First-principles data

crystal & symmetry & case & functional & remark & result \\
\hline
Sr2InNbO6 & P21/c & - & DFT-r2SCAN & - & rms displacement of Sr along the a axis at 298 K 0.085 angstrom; rms displacement of Sr along the b axis at 298 K 0.089 angstrom; u$_{rms}$ of Sr along c at 298 K 0.085 angstrom; rms displacement of In along the a axis at 298 K 0.060 angstrom; rms displacement of In along the b axis at 298 K 0.059 angstrom; u$_{rms}$ of In along c at 298 K 0.059 angstrom \\
CaAgP$_{3}$O$_{9}$ & P$\bar{1}$ & positive charge carriers (holes) & r²SCAN + spin-orbit coupling & The holes are so heavy that they may hop rather than move in bands, which the calculation assumes & S (900 K, doping 1e+18 cm⁻³) 779 μV K⁻¹; S (900 K, doping 1e+19 cm⁻³) 580 μV K⁻¹; S (900 K, doping 1e+20 cm⁻³) 382 μV K⁻¹; S (900 K, doping 1e+21 cm⁻³) 179 μV K⁻¹ \\